Calculated properties

N2O adsorbed on bare Ru(0001), coverage 0.99 per nm², intact | r²SCAN+rVV10 (remark: at best metastable, as a reacted form is lower in r2SCAN+rVV10) | shortest interfacial N-Ru bond, adsorbate N to substrate Ru 1.99 angstrom | shortest interfacial O-Ru bond, adsorbate O to substrate Ru 2.06 angstrom | largest change in N-N bond length on adsorption 0.236 angstrom | largest N-O bond length change upon adsorption 0.187 angstrom